First-principles data

compound  functional  remark  result
a single Mo adatom on Ru(0001) with Au in a quarter of its top layer  transition-state theory on RPBE with r2SCAN+rVV10's prefactor  not checked against measurements; the added element's arrangement is assumed; the prefactor is assumed, and may be tenfold off  rate per path of exchange with a surface atom (25 °C) 1e-17 s⁻¹; rate per path of exchange with a surface atom (100 °C) 9.5e-12 s⁻¹; rate per path of exchange with a surface atom (250 °C) 6.1e-05 s⁻¹; rate per path of exchange with a surface atom (400 °C) 0.36 s⁻¹
single Ru atom adsorbed on Mg(0001)  transition-state theory on RPBE with r2SCAN+rVV10's prefactor  the same calculation in r2SCAN+rVV10 missed its lab check on barriers; the adatom is metastable, as it's lower once it enters or rearranges the surface; functionals disagree on its spin; the prefactor is assumed, and may be tenfold off  rate per path of exchange with a surface atom (25 °C) 5.3e+10 s⁻¹; rate per path of exchange with a surface atom (100 °C) 1.1e+11 s⁻¹
single Ru atom adsorbed on the Ti(0001) surface at a biaxial tensile strain of 3%  transition-state theory on RPBE with PBEsol's prefactor  not checked against measurements; the prefactor is assumed, and may be tenfold off  rate per path of exchange with a surface atom (25 °C) 1.7e-07 s⁻¹; rate per path of exchange with a surface atom (100 °C) 0.0012 s⁻¹; rate per path of exchange with a surface atom (250 °C) 30 s⁻¹; rate per path of exchange with a surface atom (400 °C) 8100 s⁻¹
Ru monomer on Mo(110) with a quarter of the first-layer atoms replaced by Pd  transition-state theory on r2SCAN+rVV10  not checked against measurements; the added element's arrangement is assumed; the prefactor is assumed, and may be tenfold off  rate per path of exchange with a surface atom (25 °C) 0.00046 s⁻¹; rate per path of exchange with a surface atom (100 °C) 0.63 s⁻¹; rate per path of exchange with a surface atom (250 °C) 2400 s⁻¹; rate per path of exchange with a surface atom (400 °C) 230000 s⁻¹
Cu adatom on Cu(100), 1.5% biaxial compression  transition-state theory on r2SCAN+rVV10  not checked against measurements; the prefactor is assumed, and may be tenfold off  rate per path of exchange with a surface atom (25 °C) 3e-06 s⁻¹; rate per path of exchange with a surface atom (100 °C) 0.013 s⁻¹; rate per path of exchange with a surface atom (250 °C) 180 s⁻¹; rate per path of exchange with a surface atom (400 °C) 35000 s⁻¹
a single Ir adatom on Rh(100)  transition-state theory on RPBE with r2SCAN+rVV10's prefactor  the same calculation in r2SCAN+rVV10 missed its lab check on barriers; functionals disagree on its spin; the prefactor is assumed, and may be tenfold off  rate per path of exchange with a surface atom (25 °C) 0.034 s⁻¹; rate per path of exchange with a surface atom (100 °C) 20 s⁻¹; rate per path of exchange with a surface atom (250 °C) 29000 s⁻¹; rate per path of exchange with a surface atom (400 °C) 1.7e+06 s⁻¹
Mo monomer on Ta(110) with a quarter of the first-layer atoms replaced by Pt  transition-state theory on PBEsol with r2SCAN+rVV10's prefactor  not checked against measurements; the added element's arrangement is assumed; the prefactor is assumed, and may be tenfold off  rate per path of exchange with a surface atom (25 °C) 2e-09 s⁻¹; rate per path of exchange with a surface atom (100 °C) 4.4e-05 s⁻¹; rate per path of exchange with a surface atom (250 °C) 3.8 s⁻¹; rate per path of exchange with a surface atom (400 °C) 2100 s⁻¹
Cu monomer on W(110) with a quarter of the first-layer atoms replaced by Au  transition-state theory on r2SCAN+rVV10  not checked against measurements; the added element's arrangement is assumed; the prefactor is assumed, and may be tenfold off  rate per path of exchange with a surface atom (25 °C) 29000 s⁻¹; rate per path of exchange with a surface atom (100 °C) 1.1e+06 s⁻¹; rate per path of exchange with a surface atom (250 °C) 6.9e+07 s⁻¹; rate per path of exchange with a surface atom (400 °C) 6.9e+08 s⁻¹
a single Mo adatom on Co(10-10)  transition-state theory on r2SCAN+rVV10 with RPBE's prefactor  this method missed its lab check on barriers; functionals disagree on its spin; the prefactor is assumed, and may be tenfold off  rate per path of exchange with a surface atom (25 °C) 0.46 s⁻¹; rate per path of exchange with a surface atom (100 °C) 190 s⁻¹; rate per path of exchange with a surface atom (250 °C) 190000 s⁻¹; rate per path of exchange with a surface atom (400 °C) 8.7e+06 s⁻¹
single Au atom adsorbed on Al(111)  transition-state theory on RPBE with r2SCAN+rVV10's prefactor  the same calculation in r2SCAN+rVV10 missed its lab check on barriers; the prefactor is assumed, and may be tenfold off  rate per path of exchange with a surface atom (25 °C) 660 s⁻¹; rate per path of exchange with a surface atom (100 °C) 49000 s⁻¹; rate per path of exchange with a surface atom (250 °C) 6.8e+06 s⁻¹; rate per path of exchange with a surface atom (400 °C) 1e+08 s⁻¹
single Mo atom adsorbed on Zr(0001)  transition-state theory on PBEsol  the same calculation in r2SCAN+rVV10 missed its lab check on barriers; functionals disagree on its spin; the prefactor is assumed, and may be tenfold off  rate per path of exchange with a surface atom (25 °C) 8.2e+06 s⁻¹; rate per path of exchange with a surface atom (100 °C) 1e+08 s⁻¹; rate per path of exchange with a surface atom (250 °C) 1.8e+09 s⁻¹; rate per path of exchange with a surface atom (400 °C) 8.6e+09 s⁻¹